Simulation summary

We ran r2SCAN meta-GGA on Ir on Ga's site in alpha-Ga2O3 (R-3c) and found that its nearest-neighbour distance dNN of Ir (neighbour: O), charge 0 is 2.05 Å and its off-center displacement of Ir (charge state 0) is 0.14 Å.